According to r2SCAN+rVV10//rev-vdW-DF2, the reaction SiClCH3* → SiCH3* + Cl* on Si-terminated MnP-type RhSi(011) (axes b < a < c) (remark: not checked against measurements) has a reaction energy with each species adsorbed separately of -0.02 eV.
At the rev-vdW-DF2 with HSE06 band edges level, La on Ga's site in β-Ga2O3 in C2/m (on the 4i site with 6 O neighbours at a mean 2.00 Å, with the pure elements as reservoirs) (remark: not converged with the cell's size; not checked against measurements) shows a midgap formation energy of -1.78 eV and a ground-state defect charge for EF − EV = Eg/2 of 0.00 e.
According to optB88-vdW//rev-vdW-DF2, CH3C(C)CH(a) → CH3C(C)C(a) + H(a) on the Ru(10-15) facet (remark: not checked against measurements) has a reaction energy with each species adsorbed separately of 0.36 eV.
According to r2SCAN, an O atom (bonded to 2 In and 1 Zn; 3.33 Å from the defect) at an O vacancy (charge +2; the missing O was bonded to 1 In, 2 Ga and 1 Zn; nearest metals Zn at 2.0 Å, In at 2.1 Å, Ga at 2.2 Å, Ga at 2.3 Å and In at 3.7 Å) in amorphous In-Ga-Zn oxide (In:Ga:Zn = 3:1:2) (remark: such values missed their lab check; a learned potential made the glass; includes a lasting rearrangement of the glass) has a ¹⁷O quadrupole coupling C_Q (eQV_zz/h) of 5.59 MHz and an EFG asymmetry parameter η of 0.29.
At the PBEsol ΔSCF on r2SCAN+rVV10 geometries level, a Cl atom (bonded to Si of the surface) of reacted Cl2 (split into CH3Cl (with CH3 from the slab, with no bond to the surface) and Cl (on Si)) on amorphous SiO2 bearing 4.1 silicon-bound CH3 groups per square nanometer (coverage 0.69 per nm²) (remark: not checked against measurements; one small patch, and a learned potential made the glass; other products may be lower) shows a Cl 2p3/2 core-level shift with respect to Cl bound to another Cl in gaseous Cl2 of -2.53 eV.
At the scalar-relativistic ωB97M-V level, an isolated pair of neutral Ca and Ru atoms (lowest electronic state found, head-on collision, by centre-of-mass energy) (remark: not checked against measurements) shows a minimum internuclear distance at a collision energy of 1000 eV of 0.577 Å and a minimum internuclear distance at a collision energy of 3000 eV of 0.3953 Å.
According to PBEsol, rutile TiO2 with 1 Mg_Ti and 1 V_O per 16-f.u. cell (lowest arrangement found, stress-free, space group Cm, the ideal rutile cell's axes a ≤ b, single domain at 0 K and fixed strain) (remark: the same calculation in r2SCAN+rVV10 missed its lab check; the cell is polar, so this may be a frozen ferroelectric's response; undoped rutile TiO2 comes out much too soft) has a differential permittivity along b averaged over fields from −1 to +1 MV/cm of 170, a change in b-axis polarization from 0 to 1 MV/cm, for the stiffer sign of the field of 14.06 μC cm⁻², a charged energy density for a b-axis field of 1 MV/cm with the dielectrically stiffer polarity of 6.36 J/cm³, a b-axis polarization induced by a 1 MV/cm field of the softer polarity of 15.92 μC cm⁻² and an energy storage density at 1 MV/cm along b, in the softer direction of 7.44 J/cm³.
According to transition-state theory on r2SCAN+rVV10, the reaction O-H* + HfCl4 → O-HfCl3* + HCl on hexagonal-phase La2O3(0001) hydroxylated to 10.0 OH groups/nm² (1.20 nm² cell, gas at 10 Pa) (remark: this method missed its lab check on sticking probabilities; a higher saddle may lie on the way; includes a rearrangement of the surface; other bonds change too; the saddle may be that of another motion; the slab has a lower form; the surface has many forms, and lower ones may exist; with estimated vibrations) has an Ea(from adsorbed state, 250 °C) in the Arrhenius rate law of 1.37 eV, a log10 of the pre-exponential factor for the reaction from the adsorbed state in s⁻¹ at 250 °C of 12.9 and a log10 k_fwd (k_fwd in s⁻¹, adsorbed reactant) at 250 °C of -0.4.
According to r2SCAN+rVV10, Sc,Ta-codoped polar orthorhombic Hf0.5Zr0.5O2 (Pca2₁) with 3.12% Sc and 3.12% Ta on the cation sites (stress-free, one quasi-random Hf15Zr15ScTaO64 cell) has a V/N_cation of 33.38 Å³ and an average polar anion displacement relative to the fluorite structure of 0.286 Å.
According to dielectric-dependent range-separated hybrid r2SCAN, Ga on Mo's site in free-standing monolayer 2H-MoS2 (remark: such values missed their lab check) has a (+/0) charge transition level above the VBM of 0.41 eV, a donor ionization energy (+/0) of 2.34 eV, a Fermi-level position of the +1/0 charge-state transition, with the vacuum level as zero of -6.25 eV, an acceptor ionization energy (0/-) of 1.62 eV, a (0/-) charge transition level below the CBM of 1.13 eV and a Fermi-level position of the 0/-1 charge-state transition, with the vacuum level as zero of -5.04 eV.
According to ωB97M-V//ωB97X-D3(BJ), the gas-phase dissociative electron attachment e⁻ + ZrCp → Zr + Cp⁻ (remark: not checked against measurements; a ground state's spin is unsure; an atom's spin-orbit lowering may be too small) has a thermochemical threshold at 0 K of 2.20 eV.
At the harmonic transition-state theory on RPBE//rev-vdW-DF2 level, SiFN(CH3)2(ads) → N(CH3)2(ads) + SiF(ads) on NbSi2(10-12) with Si termination (remark: the barrier may be too low, as DFT didn't follow the whole path) shows a 200 °C forward rate constant, log10(k/s⁻¹) of 10.5, a 300 °C forward rate constant, log10(k/s⁻¹) of 11.0, a 400 °C forward rate constant, log10(k/s⁻¹) of 11.4 and a base-10 logarithm of the per-site reverse rate constant in s⁻¹ at 300 °C and unit coverages of 7.5.
At the a collision-limit estimate on ωB97M-V//PBE0-D3(BJ) level, the gas-phase reaction Zr(NHMe)(OMe)3 → Zr(OMe)3 + NHMe (remark: not checked against measurements) shows an upper-limit estimate of log10(k∞ / s⁻¹) at T = 200 °C of -22.0, an upper-limit estimate of log10(k∞ / s⁻¹) at T = 300 °C of -14.7 and an upper-limit estimate of log10(k∞ / s⁻¹) at T = 400 °C of -9.6.
According to PBE0-D3(BJ)/SMD//B3LYP-D4, the attack of HF2⁻, accompanied by NH4⁺, that cleaves the Al–N bond of Al(OH)2(H2O)-NHAl(OH)2(H2O) (a molecular model of AlN) in water (3 further explicit waters, etchant at 1 mol/L, its parts already together, a path on which the metal first binds the new group) (remark: this method missed its lab check; the change with temperature is unreliable; the metal has fewer neighbors than in many solids, so may react far more easily than its film; the metal may hold too few waters; ωB97M-V's barriers on metals are below measured ones; forms with a further bridge, which can be much lower, were left out) has a log10 k (Eyring, per bond, k in s⁻¹, 80 °C, 1 M preassociated etchant) of 7.0.
At the optB88-vdW//rev-vdW-DF2 level, the CH(SiH3)CHCHCHCH ring adsorbed on the silicon-terminated (10-11) face of hexagonal MoSi2 (remark: the same calculation in rev-vdW-DF2 missed its lab check) shows an adsorption energy E_ads (negative = bound) of -1.21 eV and a ΔEf (vs. SiH4(g), CH4(g), H2(g)) of 4.75 eV.
According to HSE06, N on O's site next to N on O's site in wurtzite ZnO in P63mc (charge +1, spin 1/2, about C1 symmetry, nucleus: Zn with 3 O at 1.95 to 2.00 Å and 1 Zn at 2.57 Å, 5.25 Å from the atom with the most spin) (remark: this charge is never the stable one; the isotropic part lacks core polarization) has an isotropic hyperfine coupling constant of ⁶⁷Zn of 29.9 MHz and a b(⁶⁷Zn) (hyperfine convention A∥ = a + 2b) of 0.86 MHz.